First-principles data

Compound	Space group	Functional	First-neighbor distance r(Ag–S) [angstrom]	First-neighbor distance r(La–S) [angstrom]	First-neighbor distance r(Ra–S) [angstrom]
Ra2LaAg5S6	C2/m	r²SCAN+rVV10	2.41	2.88	3.26